Computed values

[WC] SrAu₂ (No. 191), (112̄0) face, film thickness 4.8 Å (remark: doubtful: it includes the strain energy of another functional's geometry): surface energy per unit area = 1.09 J/m2